Calculated properties

RPA@PBEsol//r2SCAN+rVV10 predicts that EtSH adsorbed on hydroxylated monoclinic ZrO2(-111), with 4.5 bridging OH per nm² (non-dissociative adsorption, θ = 0.75 nm⁻²) (remark: not checked against measurements; at best metastable, as a reacted form is lower in r2SCAN+rVV10) has an adsorption energy (negative if bound) of -0.77 eV. B3LYP-D4/C-PCM gives the first intermediate in the aqueous cleavage of the Si-O bond of SiF3-OPO(OH)2 (a cluster model of phosphosilicate glass) by HF (3 further explicit waters, etchant at 1 mol/L, associative path; at this point: adduct) a Si-O distance (bond to the leaving group) of 1.683 Å. r²SCAN gives tetragonal-phase MoSi2(110) / TiN(111) (N-terminated) coincidence interface containing interstitial H (most favorable segregation site, 1 solute per 0.71 nm², supercell with 4:9 surface cells, rotation angle 0.1°, in-plane strains in TiN of 0.9% and 0.6%) (remark: an idealized interface, with no sites tried inside the TiN) a shortest H-N distance from the solute of 1.02 Å, a Bader charge of the H solute of 0.40 e and a Voronoi volume of the H solute of 13.0 Å³. GGA-PBEsol gives Si at the Σ11 (113)[1-10] symmetric tilt grain boundary in fcc Ir (one solute atom per 0.86 nm²) (remark: only its sign in r2SCAN was checked against measurements) a Rice-Wang change in the work of separation per solute atom (negative if embrittling) (solute left where the cleavage finds it) of -0.88 eV. r²SCAN gives the asymmetric 41.0° grain boundary (1 -11 7)/(3 -3 1) (Σ57) in fluorite CoSi2 a radius of the largest interstitial hole, to the nearest nucleus of 2.30 Å. r2SCAN+rVV10 predicts that rock salt Al0.75Sc0.25N with O on 12.5% of the anion sites and compensating vacancies on 4.17% of the cation sites (stress-free, one quasi-random Al34Sc12N42O6 cell) has a mean Bader charge of Al of 2.53 e, a mean Bader charge of Sc of 1.91 e, a mean Bader charge of N of -2.36 e and a mean Bader charge of O of -1.65 e. scalar-relativistic LDA gives an isolated neutral Si–Sc atom pair (lowest potential curve found, separated-atom asymptote set to zero) (remark: not checked against measurements) an interaction energy (1.6 Å apart) of 2.805 eV, an interaction energy (1.8 Å apart) of -0.785 eV, an interaction energy (2 Å apart) of -2.360 eV and an interaction energy (2.2 Å apart) of -2.935 eV. harmonic transition-state theory on optB88-vdW//rev-vdW-DF2 predicts that the reaction CN* → C* + N* on Hf/N-terminated HfN(100) (remark: the same calculation in rev-vdW-DF2 missed its lab check on barriers; the program warned about an electronic state; a much lower path may exist) has a log10 of the forward rate constant in s⁻¹ (200 °C) of -24.3, a log10 of the forward rate constant in s⁻¹ (300 °C) of -17.9, a log10 of the forward rate constant in s⁻¹ (400 °C) of -13.5 and a log10 of the backward rate constant in s⁻¹ (300 °C, per site at unit coverages) of 3.7. LAK on r2SCAN geometries gives an O atom (neighbours Ga at 1.84 Å (which has 4 O), Ga at 1.91 Å (3 O), Ga at 1.91 Å (5 O); 2.94 Å from the defect) at an O vacancy (charge +1; the missing O was bonded to 3 Ga; nearest metals Ga at 1.7 Å, Ga at 2.3 Å, Ga at 3.1 Å, Ga at 3.3 Å and Ga at 3.6 Å) in amorphous Ga2O3 (remark: not checked against measurements; a learned potential made the glass; this form is never the stable one in HSE06) an isotropic ¹⁷O hyperfine coupling of -62.3 MHz, a principal ¹⁷O hyperfine value (smallest in size) of -52.4 MHz, a principal ¹⁷O hyperfine value (middle in size) of -52.5 MHz and a principal ¹⁷O hyperfine value (largest in size) of -82.0 MHz. HSE predicts that Zn on Al's site in GaAl7N8 (Cm) (an ordered alloy, on the 2a site with 4 N neighbours at a mean 1.90 Å) (remark: a further charge may be stable; not checked against measurements) has a highest stable charge of 0.00 e and a lowest stable charge of -1 e. r2SCAN+rVV10 predicts that the band of the rock of CH3 bonded to Ga (3 modes per cell) at the reacting site after the step O-H* + GaMe3 → O-GaMe2* + CH4 on alpha-cristobalite SiO2 (101) surface carrying 4.9 × 10¹⁴ single silanols/cm² (lateral cell size 1.6 nm²) (remark: such values missed their lab check in r2SCAN+rVV10; the product may have lower forms) has a harmonic wavenumber (intensity-weighted mean) of 745 cm-1 and a harmonic wavenumber with D in place of H of 581 cm-1. RPBE ΔSCF on r2SCAN+rVV10 geometries gives a surface Ru atom (bonded to 6 Al and 4 Ru, and to Sn of the adsorbate; level with the adsorbate-free surface's top heavy atom) beside intact adsorbed SnCl4 on clean RuAl(110) (surface coverage 1.00 nm⁻²) (remark: its lab check passed, but had no case like this; partly dissociated, with a bond stretched by over 18%; its calibration, in a metal, may not carry over; at best metastable, as a reacted form is lower) a core-level Ru 3d5/2 binding energy (from the Fermi level, calibrated to one measured line) of 278.77 eV. a collision-limit estimate on ωB97M-V//PBE0-D3(BJ) gives the gas-phase reaction ZnMe(OEt) → ZnMe + OEt (remark: not checked against measurements; unsure, as CCSD(T) disagrees) a log10 of an upper bound on the high-pressure rate constant in s⁻¹ (200 °C) of -21.5, a log10 of an upper bound on the high-pressure rate constant in s⁻¹ (300 °C) of -14.6 and a log10 of an upper bound on the high-pressure rate constant in s⁻¹ (400 °C) of -9.7. transition-state theory on r2SCAN+rVV10 predicts that tetrakis(dimethylamido)hafnium adsorbed on a full inhibitor layer of thiophene (bound by thiophene → C4H4S*; 2.5 per nm²), less one molecule per cell, on bare Ru(0001) (1.57 nm² cell) (remark: not checked against measurements; with estimated vibrations) has a Arrhenius activation energy of molecular desorption (250 °C) of 1.76 eV, a log10 of the prefactor of molecular desorption in s⁻¹ (250 °C) of 23.6, a log10 of the rate constant of molecular desorption in s⁻¹ (150 °C) of 2.6, a log10 of the rate constant of molecular desorption in s⁻¹ (250 °C) of 6.7 and a log10 of the rate constant of molecular desorption in s⁻¹ (350 °C) of 9.4. r2SCAN+rVV10//rev-vdW-DF2 predicts that the reaction cyclo[C(CH3)(SiCl)CHCHCHCH]* → cyclo[C(CH3)(Si)CHCHCHCH]* + Cl* on Si-terminated PtSi(011) (axes b < a < c) (remark: the same calculation in rev-vdW-DF2 missed its lab check; the surface itself rearranges) has an activation barrier from the adsorbed reactant of 0.31 eV. r²SCAN gives substitutional Hg on the Ga site (HgGa) in GaN (charge state -1) a displacement of Hg from the lattice site of 0.05 Å.